Calculated properties

crystal, symmetry, case, functional, remark, result
C5NbSi4, No. 119, "N incorporated on the C sublattice (NC) (site 2 of 3), substitution level 1/25", vdW-DF2, -, density of states within about 0.4 eV of the Fermi level 0.332 states/eV per atom
Nb2Se3Te3, No. 6, -, TM, -, density of states within about 0.4 eV of the Fermi level 0.460 states/eV per atom
EuO4P, No. 14, -, r²SCAN, -, density of states within about 0.4 eV of the Fermi level 0.309 states/eV per atom; spin polarisation near the Fermi level 85.30 %; largest spin moment on one atom 6.063 μB
Bi8Pd3Pt, No. 148, "Cd incorporated on the Bi sublattice (CdBi) (next to 1 Bi and 3 Pd), substitution level 1/16", r²SCAN, -, density of states within about 0.4 eV of the Fermi level 0.440 states/eV per atom
In5N2As2Sb, Cm, "neutral As vacancy (site 2 of 2), 30-atom cell", r²SCAN, -, density of states within about 0.4 eV of the Fermi level 0.121 states/eV per atom
Hf5N5Zr, No. 12, -, r2SCAN+SOC, -, density of states within about 0.4 eV of the Fermi level 0.336 states/eV per atom
CrFe2Ni5, No. 139, -, PBEsol, doubtful, density of states within about 0.4 eV of the Fermi level 0.986 states/eV per atom; spin polarisation near the Fermi level -54.79 %; shear modulus (Hill average) 110.5 GPa; Young's modulus (Hill average) 282.6 GPa; elastic constant C11 378.3 GPa; elastic constant C12 77.36 GPa
ScZrIrCo, F-43m, -, PBEsol, -, density of states within about 0.4 eV of the Fermi level 0.666 states/eV per atom; spin polarisation near the Fermi level 2.40 %; largest spin moment on one atom 0.996 μB
Al2Au6Cu, No. 69, "Pb incorporated on the Al sublattice (PbAl), substitution level 1/6", SOGGA, -, density of states within about 0.4 eV of the Fermi level 0.309 states/eV per atom
Ba2Fe2O9PbSr, No. 164, -, r²SCAN, -, density of states within about 0.4 eV of the Fermi level 0.114 states/eV per atom; spin polarisation near the Fermi level 65.16 %; largest spin moment on one atom 3.439 μB
N8Ti5Zr3, No. 22, "P incorporated on the N sublattice (PN) (site 2 of 5), substitution level 1/16", r2SCAN+rVV10, -, density of states within about 0.4 eV of the Fermi level 0.415 states/eV per atom
ScZr4, No. 12, "neutral Zr interstitial (Zr_i), 30-atom supercell", PBEsol, -, density of states within about 0.4 eV of the Fermi level 1.278 states/eV per atom
Y2Zn6Ge3, P31m, "neutral Ge interstitial, 33-atom cell", r2SCAN+SOC, -, density of states within about 0.4 eV of the Fermi level 0.211 states/eV per atom
AgAuHf, No. 129, -, MN12-L, -, density of states within about 0.4 eV of the Fermi level 0.381 states/eV per atom
MoTa7, No. 2, "Hf incorporated on the Ta sublattice (HfTa) (next to 4 Mo and 4 Ta), substitution level 1/28", PBEsol, -, density of states within about 0.4 eV of the Fermi level 1.197 states/eV per atom
HfPRh, No. 157, "neutral P monovacancy (VP) (next to 6 Hf and 3 Rh), 27-atom supercell", HSE06, -, density of states within about 0.4 eV of the Fermi level 0.366 states/eV per atom
N2NbY, No. 194, -, r2SCAN+SOC, "doubtful: the average over energy may be far from the value at the Fermi level itself, and can even change the other way", density of states within about 0.4 eV of the Fermi level 0.022 states/eV per atom
Ta3W13, No. 38, "neutral Ta monovacancy (VTa) (next to 1 Ta and 7 W), 32-atom supercell", HSE12s, -, density of states within about 0.4 eV of the Fermi level 0.411 states/eV per atom
F6NbZn, No. 149, "neutral interstitial Ar atom (Ar_i), 24-atom supercell", r2SCAN+SOC, -, density of states within about 0.4 eV of the Fermi level 0.543 states/eV per atom
AuBi2As, R3m, "Ge substituting for As, 1 in 7", r²SCAN, -, density of states within about 0.4 eV of the Fermi level 0.427 states/eV per atom
La4Si3, I-43d, "neutral La vacancy, 28-atom cell", HSEsol, -, density of states within about 0.4 eV of the Fermi level 0.536 states/eV per atom
Ti12InSn3, Pmmm, -, r2SCAN+SOC, -, density of states within about 0.4 eV of the Fermi level 1.413 states/eV per atom
Cu2InRh, No. 123, "Hg incorporated on the In sublattice (HgIn), substitution level 1/8", HSE06, -, density of states within about 0.4 eV of the Fermi level 0.192 states/eV per atom
Ga2Hf6Pd, No. 189, -, r2SCAN+SOC, -, density of states within about 0.4 eV of the Fermi level 0.805 states/eV per atom
Ni6P4Sc, No. 187, "neutral P monovacancy (VP) (9-fold site), 33-atom supercell", r²SCAN, -, density of states within about 0.4 eV of the Fermi level 0.518 states/eV per atom
MnRh2Ti3, No. 123, -, HSE06, -, density of states within about 0.4 eV of the Fermi level 0.510 states/eV per atom
NSSc4, No. 12, "Br incorporated on the S sublattice (BrS), substitution level 1/6", PBEsol, -, density of states within about 0.4 eV of the Fermi level 0.674 states/eV per atom
Ni3RuSi4, No. 146, "neutral Ni antisite on the Si site (NiSi) (next to 5 Ni, 2 Ru and 6 Si), 32-atom supercell", HSE06, -, density of states within about 0.4 eV of the Fermi level 0.220 states/eV per atom
Ag2Al2Sr, No. 67, "Ge incorporated on the Al sublattice (GeAl) (4-fold site), substitution level 1/12", HSE06, -, density of states within about 0.4 eV of the Fermi level 0.398 states/eV per atom
IrNZr3, No. 63, -, AM05, -, density of states within about 0.4 eV of the Fermi level 0.623 states/eV per atom
1T-PtSe2, -, -, vdW-DF-cx, -, density of states within about 0.4 eV of the Fermi level 0.239 states/eV per atom
AlCoTi, No. 107, "Nb incorporated on the Ti sublattice (NbTi), substitution level 1/9", r²SCAN, -, density of states within about 0.4 eV of the Fermi level 0.875 states/eV per atom